| Formula | Symmetry | Case | Theory | Remark | IP [eV] |
|---|---|---|---|---|---|
| Cd2HgTe3 | - | film, in (100) orientation,, ~14 Å slab cut parallel to {11-20} of the hexagonal parent structure, with S occupying the outermost Te sites | PBEsol+D3 | - | 5.52 |
| Tl3ClBr2 | Immm | (010) surface, 13.0 Å film | HSE | - | 5.95 |
| hexagonal WTe2 | P-6m2 | 2D sheet, 3 ML | HISS | doubtful | 5.05 |
| monoclinic WAlO4 | C2/m | (110) surface, thickness t = 9.7 Å | HSE03 | - | 5.99 |